DFT results

LDA on r2SCAN+rVV10 geometries gives a shorted capacitor of polar (Pca21) Hf0.5Zr0.5O2 (001) between Ti-ended TiB2(0001) electrodes (8 cation planes thick, ordered alloy, AlB2-type TiB2 strained to fit the film, abrupt single-domain model, polarization counted from cubic fluorite) (remark: the same calculation in r2SCAN+rVV10 missed its lab check; a band edge is near the Fermi level in r2SCAN+rVV10, so carriers may spill into the film; includes any change in the interface's bonding) a change in electron barrier height on polarisation reversal (pointing away from the electrode minus towards it) of 0.43 eV.
PBEsol on r2SCAN+rVV10 geometries predicts that a ferroelectric Pca2_1 Hf0.5Zr0.5O2(001) film sandwiched between Ti-terminated TiN(111) electrodes under short-circuit conditions (6 cation monolayers, chemically ordered, rocksalt TiN epitaxially strained to the ferroelectric, atomically sharp interfaces, monodomain, P referenced to the Fm-3m fluorite phase) (remark: the same calculation in r2SCAN+rVV10 missed its lab check; the film is so thin that its interfaces distort its middle; includes any change in the interface's bonding) has a change in electron barrier height on polarisation reversal (pointing away from the electrode minus towards it) of 0.31 eV.